DFT results

The (001) surface of AlTaO4 (space group C2/m) (12.4 Å film) was studied in WC, where its ionization energy equals 6.9 eV. A sheet of monoclinic InSe (space group C2/m) (4 layers) was studied in r2SCAN+D3(BJ), where its electron effective mass equals 0.32 electron masses. Within PET-OMat-S (machine-learned potential), the (110) surface of TiCo2Al (space group P4/mmm) (4.2 Å film) is found to have a surface energy of 1.9 J/m². Within PBE+D3, lithium niobate-type ZnGeO3(11-20) (film thickness 10.2 Å) is found to have a theoretical smallest direct gap of 1.070 eV.